Compound & Symmetry & Case & Method & E$_{vac}$ − E$_{F}$ [eV] \\
\hline
AgAuPdSn & P3m1 & (11-20) surface, 6.2 Å film & r2SCAN meta-GGA & 4.41 \\